First-principles data

interstitial H atom near the interface of a GeO$_2$ layer on Ge(001), distance to interface 2 = 0.3 Å, in a-GeO$_2$, CN(O) = 1 at q = +1, CN(Ge) = 1 at q = -1 | HISS (remark: one site in one model; a metastable level in HSE06; its rebonding leaves an atom further out short of a bond; the same calculation in HSE06 missed its lab check) | trap energy E$_T$ − E$_V$ for the 0/-1 transition, referenced to the Ge valence band 0.59 eV
interstitial H near the interface of HfO2 on Ge(001), 0.4 Å into the Ge from interface 2, the lower (001) face of Ge against HfO2, bonded to 1 O at charge +1, bonded to 1 O at charge -1 | HISS (remark: one site in one model; one charge is only metastable; its rebonding leaves an atom further out short of a bond; its depth differs with its charge; the same calculation in HSE06 missed its lab check) | trap energy E$_T$ − E$_V$ for the +1/0 transition, referenced to the Ge valence band 3.13 eV